When the neutral Va_{Sr} defect in TiZrSr2O6 in No. 12 (30 atoms/cell) is calculated with r2SCAN+rVV10, the total magnetic moment per cell is 2 μ_B and the max. atomic spin moment ms is 0.224 μ_B.

When Cu2PSe4 in No. 121 is calculated with r2SCAN meta-GGA, the V/N is 23 Å3/atom.

When ZnPd5Pt4(110) surface in No. 47 (d_slab = 9.0 Å) is calculated with PET-MAD-S 1.6 (machine-learned potential), the E_surf is 1.6 J/m2.

We ran r2SCAN meta-GGA on the Sb_{Te} defect (site 2 of 8) in Cd7MgTe8 in No. 160 (site fraction 1/24) and found that its a-axis length is 4.627 angstrom, its c-axis lattice parameter is 90.65 angstrom, its mean distance between the dopant and its 4 nearest neighbours is 2.769 angstrom and its volume change per atom is -0.152 %.

We ran r2SCAN meta-GGA on Au2Pd3Sn2 in C2/m and found that its V/N is 17 Å3/atom.

When GaV4GeC2(11-20) surface in No. 187 (d_slab = 7.3 Å) is calculated with r2SCAN meta-GGA, the workfunction is 4.0 eV.

When Mg substituting for Lu in La2YLuO6 in P21/c (1 in 4) is calculated with r2SCAN+rVV10, the energy of substitution is 5.1 eV.

We ran DFT (PBEsol) on SbVO4 in No. 88 and found that its average ε∞ is 9.782 and its n∞ (orientational average) is 3.128.